ZnHg2BiI3 (Pm, No. 6)
functional: rSCAN
remark: doubtful: it includes the strain energy of another functional's geometry
energy of mixing from Hg3BiI3 and Zn3BiI3 in the Pm structure: 15.23 meV/atom